Simulation summary

Within hybrid DFT (HSE06), perovskite CsCaH3 [Pm-3m, cubic] is found to have a VRH Poisson's ratio of 0.177, a longitudinal wave speed cL in a polycrystal of 4.151 km s⁻¹, a S-wave velocity of the polycrystalline material of 2.600 km s⁻¹ and a ΘD (elastic) of 316.0 K.